Computed values

Calculations on InTaN2O (space group C2/m) (at 12 GPa) with SevenNet-l3i5 (machine-learned potential) yield a volume of 11.7 Å³/atom.

With mBJ, we obtain for ScGe2TaO6 (space group Fm-3m) (remark: doubtful) a mh* (harmonic average over directions) of 1.661 m_e.

Calculations on In2GeSiO7 (space group C2/m) (C2/m ordered phase, 0% dissimilar pairs) with revPBE yield an energy relative to the Cm ordering of 3.937 meV/atom.

With optB88-vdW, we obtain for Ni4SiGe3 (space group Pm) (applied [001]–[010] shear of +1.2%) a calculated bandgap energy of 0.00 eV.